reaction AlCpI2* → AlCpI* + I* on Al/Co-terminated CoAl(110) / r2SCAN+rVV10//rev-vdW-DF2 (remark: the same calculation in rev-vdW-DF2 missed its lab check; close to its periodic image, so may depend on the cell's size; the barrier may be far too high, as the path may not begin at the reactant's lowest pose; no saddle was found on the path; the slab's lower magnetic state isn't used) / Ea,app along the proposed path (gas-phase reactant as reference): -4.14 eV
MoOCl₄* dissociation to MoOCl₃* + Cl* on NH/Mo(110) with 5.3 NH species/nm², surface cell area 1.12 nm² / optB88-vdW//rev-vdW-DF2 (remark: the same calculation in rev-vdW-DF2 missed its lab check on clean surfaces' barriers; the layer rearranges into a higher form than its reference, and a lower one may exist; no saddle, as the path falls straight to the products) / Ea,app along the proposed path (gas-phase reactant as reference): -5.59 eV
the reaction I2* → 2 I* on N-terminated ε-TaN(10-11) / rev-vdW-DF2 (remark: this method missed its lab check; no saddle, as the path falls straight to the products; a reactant or product has no intact minimum) / Ea,app along the proposed path (gas-phase reactant as reference): -2.60 eV
reaction Ru(PhEt)(chd)* → Ru(PhEt)* + chd* on Ru(0001) precovered with 5.0 H per nm², 1.59 nm² cell, PhEt: ethylbenzene, chd: 1,3-cyclohexadiene / RPBE//rev-vdW-DF2 (remark: the search may have missed a lower arrangement of the layer; no saddle, and the path may rise further) / Ea,app along the proposed path (gas-phase reactant as reference): 4.11 eV
the reaction SiI4* → SiI3* + I* on Si/Ti-terminated C54-TiSi2(131) (axes a < b < c) / RPBE//rev-vdW-DF2 (remark: it probably has a faster way to split; no saddle, as the path falls straight to the products; a reactant or product has no intact minimum) / Ea,app along the proposed path (gas-phase reactant as reference): -1.23 eV
O₂(a) → 2 O(a) step on a TaSi₂(10-12) slab with Si termination / r2SCAN+rVV10//rev-vdW-DF2 (remark: the same calculation in rev-vdW-DF2 missed its lab check; it probably has a faster way to split; no saddle, as the path falls straight to the products; a reactant or product has no intact minimum) / Ea,app along the proposed path (gas-phase reactant as reference): -2.70 eV
the reaction O3* → O2* + O* on Ir(211) / RPBE//rev-vdW-DF2 (remark: it probably has a faster way to split; no saddle, as the path falls straight to the products) / Ea,app along the proposed path (gas-phase reactant as reference): -2.92 eV
decomposition of chemisorbed or physisorbed Si₂H₆ to surface-bound SiH₃SiH₂ and H on Co/Si-terminated CoSi₂(110) / r2SCAN+rVV10//rev-vdW-DF2 (remark: the same calculation in rev-vdW-DF2 missed its lab check; it probably has a faster way to split; no saddle was found on the path; a reactant or product has no intact minimum; further bonds break past the saddle) / Ea,app along the proposed path (gas-phase reactant as reference): -0.27 eV